formula  symmetry  system  method  remark  result
the reaction CCCC* → CCC* + C* on Si-terminated tetragonal WSi2(112)  -  -  harmonic transition-state theory on RPBE//rev-vdW-DF2  the surface itself rearranges  log10 of the forward rate constant in s⁻¹ at 200 °C -0.7; log10 of the forward rate constant in s⁻¹ at 300 °C 1.9; log10 of the forward rate constant in s⁻¹ at 400 °C 3.7; log10 of the backward rate constant in site⁻¹ s⁻¹ at 300 °C and unit coverages 2.2
hexagonal La2O3  P-3m1  Fe on La's site, net spin 5 μB at charge 0 and 4 μB at charge -1  HSE06  one vibration describes it poorly; the host also self-traps holes; such values missed their lab check  PL FWHM (0 K, hole capture, initial charge -1) 0.39 eV